DFT results

Ti7NbN8 in R-3m | DFT (r2SCAN) | formation enthalpy: -1.87 eV/atom
ordered W₀.₆Mo₀.₄Te₁.₂S₀.₈ in P1, No. 1 | hybrid DFT (HSE06) | theoretical E_gap: 1.55 eV